As-terminated In0.5Ga0.5As(001)/Al2O3 heterostructure, O atom (bonded to 3 Al at 1.80 to 1.84 Å; 3.0 Å from the defect's centre; 1.8 Å into the amorphous Al2O3 from the interface) at an As dangling bond (backed by one Al, one Ga and one In) with O in place of the As (charge 0; 0.7 Å into the In0.5Ga0.5As from the interface) in a stack by PBEsol ΔSCF on HSE06 geometries (remark: atoms' shifts narrowly missed their lab check; one small model of the interface; the alloy is an ordered stand-in) => core-level O 1s binding-energy shift (relative to the mean line inside the amorphous Al2O3 without the defect) -0.37 eV, initial-state part of the O 1s shift (relative to the mean line inside the amorphous Al2O3 without the defect) -0.05 eV, final-state (screening) part of the O 1s shift (relative to the mean line inside the amorphous Al2O3 without the defect) -0.32 eV
single Cr adatom at a close-packed step on the Ir(100) surface by transition-state theory on r2SCAN+rVV10 (remark: this method missed its lab check on barriers) => rate per path of hopping on the terrace (25 °C) 0.23 s⁻¹, rate per path of hopping on the terrace (100 °C) 110 s⁻¹, rate per path of hopping on the terrace (250 °C) 120000 s⁻¹, rate per path of hopping on the terrace (400 °C) 5.8e+06 s⁻¹
a-Al2O3 with OH (reconstructed), recoil ejection of Al from the surface, aluminum at a depth of 3.04 Å from the slab's highest atom, attached through 4 Al–O bonds, recoiling perpendicularly outward, 0 K, 1.11 nm² cell by r2SCAN molecular dynamics (remark: not checked against measurements; it probably comes clear as an ion, and the cost of making it neutral is counted; a learned potential made the glass) => threshold recoil energy 20.2 eV, ratio of the threshold recoil energy to the frozen-atom removal energy 1.20
Mg-substituted GaAlAs2 (P-4m2, 12.5% of the Ga sublattice, dopant concentration 1.4×10²¹ cm⁻³), ordered alloy, periodic dopants in charge state q = 0, undoped lattice parameters from r2SCAN, w/o SOC by TASK on r2SCAN geometries (remark: not checked against measurements) => shift of the valence band edge on doping (aligned at the host's cores) 0.084 eV, spectral weight kept by the valence band edge 96 %, share of the valence band edge on Mg 0.7 %, shift of the conduction band edge on doping (aligned at the host's cores) 0.235 eV, spectral weight kept by the conduction band edge 85 %, share of the conduction band edge on Mg 0.4 %
baddeleyite-type hafnium dioxide, C–Ca complex (C_O–Ca_Hf), charge 0, spin 1, on the O site with 3 Hf at a mean 2.08 Å, about C1 symmetry, nucleus: O with 4 Hf at 2.10 to 2.28 Å, 2.57 Å from the atom with the most spin by HSE06 => principal ¹⁷O hyperfine value (smallest in size) -10.1 MHz, principal ¹⁷O hyperfine value (middle in size) -10.3 MHz, principal ¹⁷O hyperfine value (largest in size) -19.4 MHz, core-polarization part of the isotropic ¹⁷O hyperfine coupling 2.08 MHz
amorphous phase of In-Ga-Zn-O with 10:1:1 cation stoichiometry, Ga atom (bonded to 4 O; 3.72 Å from the defect) at an O vacancy (charge +2; the missing O was bonded to 2 In and 1 Zn; nearest metals Zn at 1.7 Å, In at 2.5 Å, In at 2.6 Å, In at 3.4 Å and In at 3.5 Å) by r2SCAN (remark: such values missed their lab check; a learned potential made the glass) => quadrupole coupling C_Q of ⁷¹Ga 14.0 MHz, field-gradient asymmetry η 0.56
α-cristobalite SiO2(101) with 4.9 single silanols per nm², band of the Si-O stretch of OH bonded to Si (mixed with the motion of the slab's own bonds; bend of OH bonded to Si; the higher in wavenumber of 2 such; 3 modes per cell) at the reacting site before the step O-SiMe3* + [AlMe2(OiPr)]2 → O-Al2Me3(OiPr)2* + SiMe4 (earlier: SiMe3(NMe2) binds at O-H and loses NMe2 as HNMe2), 1.6 nm² cell by rev-vdW-DF2 => mean length of the stretching bonds 1.640 Å
ligand-exchange pathway from PtH(CH3)(CO)2 + BH3 to PtH2(CO)2 + BH2CH3 in the gas phase by transition-state theory with Eckart tunneling on PBE0-D3(BJ)//ωB97X-D3(BJ) (remark: not checked against measurements; overstated, as the saddle lies below the reactants) => log10 of the rate constant in cm³ molecule⁻¹ s⁻¹ (100 °C, high-pressure limit) -13.0, log10 of the rate constant in cm³ molecule⁻¹ s⁻¹ (200 °C, high-pressure limit) -13.1, log10 of the rate constant in cm³ molecule⁻¹ s⁻¹ (300 °C, high-pressure limit) -13.2, log10 of the rate constant in cm³ molecule⁻¹ s⁻¹ (400 °C, high-pressure limit) -13.2
gaseous GaMe2(OSiMe3), name: dimethyl(trimethylsiloxo)gallium by binary-encounter-Bethe (BEB) theory on G0W0 levels//ωB97X-D3(BJ) (remark: not checked against measurements) => electron-impact ionization rate coefficient (Maxwellian electrons, kT = 2 eV) 4.7e-16 m³/s, electron-impact ionization rate coefficient (Maxwellian electrons, kT = 3 eV) 4.3e-15 m³/s, electron-impact ionization rate coefficient (Maxwellian electrons, kT = 5 eV) 3e-14 m³/s, electron-impact ionization rate coefficient (Maxwellian electrons, kT = 10 eV) 1.7e-13 m³/s
HZO (space group No. 7), substitutional Sb on the Hf site (Sb_Hf), spin state with total moment 1 μB for defect charge 0 and 0 μB for defect charge -1 by HISS (remark: one charge is never the lowest (negative U); such values missed their lab check) => emission width at 0 K (electron capture at charge 0) 0.61 eV
β-silicon nitride (space group No. 176), P interstitial (P_i), q = +2, S = 1/2, no electron-phonon scattering, defect density 1e20 cm⁻³, orientational average by r2SCAN + T-matrix and Boltzmann transport (remark: this method missed its lab check on dopants that give free carriers; the defect's scattering is probably a little low; leaves out scattering by the defect's spin or reorientation; this method makes the pure crystal's conductivity far too high) => lattice thermal conductivity at 300 K (free paths limited by boundaries to 20 nm) 18.9 W/(m K), lattice thermal conductivity at 300 K (free paths limited by boundaries to 100 nm) 38.4 W/(m K), lattice thermal conductivity at 300 K (free paths limited by boundaries to 1000 nm) 67.2 W/(m K)
amorphous phase of In-Ga-Zn-O with 5:1:6 cation stoichiometry, Ga atom (neighbours O at 1.85, 1.86 and 1.91 Å; H at 1.55 Å; nearest metal Zn at 2.96 Å; 1.55 Å from the defect) at an O vacancy holding two H (charge 0; as one H on metal and a hydroxyl; the missing O was bonded to 2 In and 1 Ga; nearest metals Ga at 1.9 Å, In at 2.3 Å, In at 2.5 Å, Zn at 3.2 Å and Zn at 3.8 Å) by HSE06 ΔSCF on r2SCAN geometries (remark: not checked against measurements; a learned potential made the glass; it may ionize in a larger cell) => core-level Ga 2p binding-energy shift (relative to its element's mean in the defect-free film) 0.12 eV
free-standing wurtzite (P6_3mc) AlN(0001) slab with 6 cation layers, (2×2) surface cell, OH⁻ on the positive face and H⁺ on the negative face, 3 of each added per 33 Å² by PBEsol on r2SCAN+rVV10 geometries (remark: not checked against measurements; the bare film is only metastable) => energy change from the bare film (per pair of charges put on the faces, taking up H2O, negative if favorable) -5.161 eV
copper (space group No. 225), Ir_Cu-H_i pair, cell with 108 lattice sites, defect–defect distance 1.74 Å, 4 bridging host atoms, H 5-fold coordinated to Cu by RPBE on rescaled r2SCAN geometries (remark: not checked against measurements) => binding energy (positive if they attract) 0.196 eV
the reaction SiH3N(CH3)2* → SiH2N(CH3)2* + H* on Si-terminated tetragonal MoSi2(112) precovered with 4.0 N(CH3)2 per nm², 1.24 nm² cell by optB88-vdW//rev-vdW-DF2 (remark: the same calculation in rev-vdW-DF2 missed its lab check on clean surfaces' barriers; the surface itself rearranges) => activation barrier from the adsorbed reactant 1.31 eV, energy of the transition state relative to the gas-phase reactant 0.79 eV
wurtzite GaN with 16.7% In on the cation sublattice, (0001) film, +2% biaxial strain, one Ga40In8N48 SQS, lowest-barrier unconstrained switching path found, 48 f.u. by r2SCAN+rVV10 => volume per cation site (at the transition state) 24.87 Å³, c/a ratio (at the transition state) 1.597, calculated band gap (at the transition state) 1.53 eV
HfSiO4 (space group I41/amd), Pt on Hf's site by DD-RSH-CAM (remark: spin-orbit coupling matters here, and is left out; less sure for a partly filled d or f shell; the carriers may be the host's own; a charge may not be stable) => transition level above valence band (+2/+1) 1.12 eV, transition level below conduction band (+2/+1) 7.77 eV
SiO2 on Si0.5Ge0.5(001) pseudomorphic to Si, Si dangling bond (backed by two Si and one Ge, a centre of the Pb family) with added H near the interface, z = 0.9 Å into Si0.5Ge0.5, with z = 0 at interface 1 by r2SCAN (remark: one site in one model; shallow levels aren't counted; a lower structure may be missing) => stable charge across the gap of Si0.5Ge0.5 0.00 e
dissociation of adsorbed CH3CH(CH3)OH into adsorbed CH3CH(CH2)OH and H on Mo(110) at an EtCp precoverage of 2.3 nm⁻², supercell area of 1.75 nm² by RPBE//rev-vdW-DF2 (remark: the reactant is unbound in this method, so this means little) => activation barrier from the adsorbed reactant 1.59 eV
ligand exchange Nb(N(CH3)2)5 + Si2H6 → NbH(N(CH3)2)4 + CH3N(CH3)SiH2SiH3 in the gas phase by r2SCAN-D4//ωB97X-D3(BJ) (remark: not checked against measurements) => reaction enthalpy at 298 K 29.2 kJ/mol
Si(100)-(2×1), with one NH2 and one H on each dimer, and every NH2 on the same side of the row, band of the antisymmetric C-H stretch of CH3 bonded to C (6 modes per cell) at the reacting site after the step N-H* + Hf(NEtMe)4 → N-Hf(NEtMe)3* + HNEtMe, 1.2 nm² cell by PBEsol (remark: the product may have lower forms) => mean length of the stretching bonds 1.104 Å
amorphous In-Zn-O with In:Zn = 5:1, In atom (with a share of the trapped electrons; neighbours O at 2.11, 2.17, 2.17 and 2.62 Å; nearest metal In at 2.78 Å; 3.29 Å from the defect) at interstitial H (charge -1; as a hydroxyl; nearest metals In at 2.7 Å, In at 2.7 Å, In at 2.9 Å, In at 3.3 Å and In at 3.3 Å) by r2SCAN (remark: such values missed their lab check, which had only other elements; a learned potential made the glass; metals trap two of the electrons, and in HSE06 such forms are almost never as stable as charge +1; includes a lasting rearrangement of the glass) => quadrupole coupling C_Q of ¹¹⁵In -364 MHz, field-gradient asymmetry η 0.10
atomic N adsorbed on GaAs(100)-(2×2), ending in As-S pairs, surface coverage 0.78 /nm² by rev-vdW-DF2//r2SCAN+rVV10 (remark: not checked against measurements) => adsorption energy (negative if bound) -4.12 eV, adsorption energy (against half a free N2 molecule) 1.03 eV
interstitial O near the interface of SiO2 on Si0.75Ge0.25(001) strained to Si, 3.7 Å into the amorphous SiO2 from interface 2, bonded to 1 O + 1 Si at charge 0, bonded to 2 Si at charge -2, Fermi level at the VBM of Si0.75Ge0.25, against O2 molecules by r2SCAN (remark: one site in one model; not checked against measurements) => formation energy (charge 0) 1.47 eV